We ran HSE on LaPtC<sub>2</sub> [Amm2, no. 38] and found that its calculated band gap is 0.0 eV.

When HgIn<sub>4</sub>Sb<sub>4</sub>S [R3m, no. 160] (uniaxially strained by +1% along [1-100]) is calculated with r2SCAN-L, the calculated band gap is 0.0 eV.

When VTl<sub>2</sub>F<sub>4</sub> [I4/mmm, no. 139] is calculated with GGA-PBEsol, the volume is 17 Å³ per atom.

We ran r2SCAN+rVV10 on Mg2CdZnSe4 [Amm2] and found that its hole mass (harmonic mean over directions) is 0.461 m_e.

We ran r²SCAN on Sc<sub>3</sub>Zr [P-6m2, no. 187] and found that its density of states within about 0.2 eV of the Fermi level is 1.829 states/eV per atom, its mean Fermi velocity is 2.035 10⁵ m/s, its Drude plasma energy (mean over directions) is 3.383 eV, its Drude plasma energy (in the basal plane) is 2.994 eV, its Drude plasma energy (along c) is 4.051 eV and its resistivity times mean free path, ρλ (mean over directions) is 10.21 10⁻¹⁶ Ω m².

When Sc2Zn [Cmcm] is calculated with r2SCAN+SOC, the volume is 20 Å³ per atom.

We ran MACE-MPA-0 (machine-learned potential) on YNbAl<sub>4</sub> [F-43m, no. 216] and found that its longitudinal speed of sound in a polycrystal is 7.152 km/s, its transverse speed of sound in a polycrystal is 4.181 km/s and its elastic Debye temperature is 528.5 K.

When GaAl4PSb4 [R3m] is calculated with LDA, the energy of formation is -0.2 eV per atom.

When Sr<sub>2</sub>La<sub>2</sub>NaLiS<sub>2</sub>Se<sub>4</sub> [Amm2, no. 38] is calculated with MS0, the mean electron mass is 0.59 electron masses.

We ran PET-OMAD-S (machine-learned potential) on Cd<sub>3</sub>Sn<sub>2</sub>SeTe<sub>4</sub> [I4mm, no. 107] (fixed Pb<sub>3</sub>Sn<sub>2</sub>SeTe<sub>4</sub> cell) (remark: doubtful: a control may not isolate what it is meant to, or may not be quite as described; without LO-TO splitting) and found that its top optical phonon is 149 cm⁻¹.

We ran GW (G0W0 from r2SCAN) on BaGeAs<sub>2</sub>O<sub>8</sub> [C2/m, no. 12] and found that its calculated band gap is 6.1 eV.

We ran r²SCAN on ordered Sr<sub>0.8</sub>Ba<sub>0.2</sub>S [I4/mmm, no. 139] and found that its volume is 29 Å³ per atom.